First-principles data

formula & symmetry & case & functional & remark & result \\
\hline
the gas-phase ligand exchange TaH(CH3O)4 + BH3 → TaH2(CH3O)3 + BH2OCH3 & - & - & PW6B95-D3(BJ)//ωB97X-D3(BJ) & not checked against measurements & H(products) − H(reactants) at 298 K -10.8 kJ/mol \\
AlH(CH$_{3}$)/F-covered γ-TiAl(110) (Al-terminated, 17.5 F/nm²) & - & 1.37 nm² cell & rev-vdW-DF2 & this method missed its lab check on clean surfaces; the surface itself rearranges; the layer rearranges into a lower form than its reference; the search may have missed a lower arrangement of the layer; may include a further rebuilding of the surface; it binds differently on the clean surface & coverage-induced change in adsorption energy from the clean surface (positive if weaker) 0.38 eV \\
a-SiO$_{2}$ (4.1 OH/nm²) & - & band of the O-C stretch of CH3 bonded to O (one mode per cell) at the reacting site after the step O-H* + SiMe3(OMe) → O-SiMe2(OMe)* + CH4, 1.5 nm² cell & rev-vdW-DF2 & one small patch, and a learned potential made the glass; the product may have lower forms & d$_{avg}$ of the bonds involved in the stretching mode 1.443 Å \\
Cl-for-H exchanged 4H-SiC(0001) (6.1 per nm²) starting from one H on every top Si & - & removal of one surface atom as CCl4(g), 0.98 nm² cell & r2SCAN+rVV10 & not checked against measurements; an upper bound; on the hexagonally stacked one of this polytype's two terraces & lowest-energy removal cost among the sites examined, any ligands taken off the surface 15.53 eV \\
cubic carbon (C) & Fd-3m & Mg$_{i}$, charge -2, no free-carrier scattering, 1e20 defects/cm³ & HSE06 (partly with r2SCAN force constants) + T-matrix and Boltzmann transport & the same calculation in r2SCAN missed its lab check on dopants that give free carriers; from a small supercell, whose images affect the defect strongly & κ$_{lat}$ at 300 K with defect-induced IFC changes alone (defect mass set to zero) 584 W/mK \\
orthorhombic dinickel silicide (Ni$_{2}$Si) & Pnma & Co2Si-type structure, axes b < a < c, in shear on (101) along [010], other stresses relaxed & r2SCAN & - & length of the most stretched Ni–Si bond at 17.5% shear strain 3.046 Å; length of the most stretched Ni–Si bond at 19.2% shear strain 3.112 Å; length of the most stretched Ni–Si bond at 21% shear strain 3.176 Å \\
Al-doped wurtzite CdSe (P6₃mc) with Al on 2.78% of the Cd sites (4.9×10²⁰ cm⁻³) & - & periodic array of neutral dopants, at the undoped r2SCAN+rVV10 lattice, no spin-orbit coupling & r2SCAN & not checked against measurements & free-electron count per dopant 1 \\
(111) face of bare iridium & - & ordered monolayer of the carboxylic acid C9H18O2 (R-COOH → RCOO* + ½ H2, R = octyl) & BEEF-vdW on rev-vdW-DF2 geometries & this kind of calculation missed its lab check & optimal packing density among 3.93, 4.49 and 5.24 (lowest energy per molecule) 3.93 molecules/nm² \\
clean monoclinic HfO$_{2}$(-111) surface & - & ligand transfer O* + BBr3 → O-BBr2* + Br*, which hands Br to a top Hf atom (originally bonded to 6 O), 1.31 nm² cell & HSE06-D3(BJ)//r2SCAN+rVV10 & not checked against measurements; a higher saddle may lie on the way; the saddle covers only a later part of the step & transition-state energy relative to the separated reactants -3.15 eV \\
bare Mo(110) & - & C atom (bonded to 3 H and N; one of 6 alike) of intact adsorbed HfCp(NMe2)3, coverage 0.89 per nm² & r2SCAN ΔSCF on r2SCAN+rVV10 geometries & not checked against measurements; partly dissociated, with a bond stretched by over 18% & initial-state part of the C 1s shift (relative to C bonded to 3 H and N in gaseous HfCp(NMe2)3, after adding the adsorbate-free surface's work function) 1.35 eV \\
near-interface W_Hf in an a-HfO$_{2}$/a-SiO$_{2}$ stack & - & 0.3 Å into the amorphous HfO2 from interface 2, at a site bonded to 7 O & r2SCAN & one site in one model; the same calculation in HSE06 missed its lab check & Fermi level above the amorphous HfO$_{2}$ VBM at which charge states 0 and -1 have equal formation energy 3.33 eV \\
intermediate of the gas-phase abstraction RhCl3 + GeH3 → RhCl2 + GeH3Cl & - & doublet, with both the old and the new bonds & PW6B95-D3(BJ)//ωB97X-D3(BJ) & not checked against measurements; a ground state's spin is unsure & relative enthalpy ΔH at 298 K (isolated reactants taken as zero) -248.1 kJ/mol \\